Computed values

ZrTe2 (P-3m1), -1% (0001) biaxial strain / LDA / cell volume per atom 27.8 Å³/atom
TaNbC2 (P-6m2), +0.75% biaxial strain in the (0001) plane / GGA-PBE / unit cell dimension a 3.078 Å / c-axis length 11.48 Å / ρ 10.51 g/cm3 / average nearest-neighbor distance ⟨dNN⟩ 2.280 Å / shortest Ta–neighbor distance in the first coordination shell 2.277 Å / longest center-to-vertex distance in the Ta coordination polyhedron 2.287 Å
Eu2CrC4 (Ibam) / PBE+U / cell volume per atom 16.1 Å³/atom
Ca3ZrOsO7 (I4mm) / SevenNet-0 (machine-learned potential) (remark: without LO-TO splitting) / maximum zone-center phonon frequency (no LO-TO splitting) 707 cm-1
CdMg5S3Te3 (P3m1) / LDA / cell volume per atom 26.9 Å³/atom
NiPtAl3 (P3m1) / GGA-PBEsol / formation energy -0.80 eV per atom
ordered Ga0.25Al0.75As (Amm2), -1.5% axial strain in the [100] direction / r2SCAN+D3(BJ)-ATM / lowest ω_opt(Γ) (< 0 if imaginary) 67.85 cm-1 / mean electronic dielectric constant ε∞ 8.867 / orientationally averaged refractive index in the long-wavelength limit 2.978 [observed: Ga0.25Al0.75As (alloy, F-43m): refractive index 3.027 (film, at 1550 nm, m-line grating coupling)]
Sb2Te3, sheet, +1.5% biaxial strain in its plane / HSE03 / ionization potential 5.20 eV
Ba2ZnTeO6 (Fm-3m) / PET-OMat-S (machine-learned potential) / polycrystalline shear modulus in the Voigt-Reuss-Hill approximation 48.86 GPa / Hill-averaged Young's modulus 128.1 GPa / single-crystal elastic constant C11 144.5 GPa / single-crystal elastic constant C12 97.15 GPa / single-crystal elastic constant C44 79.02 GPa / VRH Poisson's ratio 0.311
ZnSnO2 (P4mm), under 1 GPa pressure / HSE06@PBE / calculated direct gap Eg,dir 2.276 eV
ordered Mg0.75Zn0.25O (Pm-3m), +2.4% [111] uniaxial strain, lateral dimensions fixed / GW (G0W0 from PBE) / calculated bandgap 4.26 eV
BaCd2CSe (P3m1) / GGA-PBE (remark: without LO-TO splitting) / maximum zone-center phonon frequency (no LO-TO splitting) 390 cm-1